DFT results

AgSn2As3 [Cc], (010) surface by RPBE (remark: on (010), O next to Sn, H to As) => RPBE activation energy for H2O dissociation from the gas phase 0.52 eV, dissociation barrier of adsorbed H2O (RPBE) 0.86 eV, E_TS for H2O dissociation in RPBE 0.52 eV, RPBE energy of H2O fragments coadsorbed on neighboring sites -0.39 eV